Simulation summary

With DFT-HSE06, we obtain for RbAuF₆ (R3̄m, no. 166) (remark: without LO-TO splitting) a highest zone-center phonon of 641 cm-1.